PBE+D3(BJ) predicts that a sheet of Ti2Te2P (space group R-3m) (1 layer) has an average nearest-neighbor distance ⟨dNN⟩ of 2.577 Å, a thickness between the outermost atoms of 6.304 Å and a lattice parameter along the a axis of 3.583 Å.
PBEsol predicts that CoNiCu2 (110) (space group Pmmm, No. 47) (8.1 Å thick layer) has an average nearest-neighbor distance ⟨dNN⟩ of 2.387 Å, a slab thickness between the outermost nuclei of 6.165 Å and a minimum nearest-neighbour distance of 2.268 Å.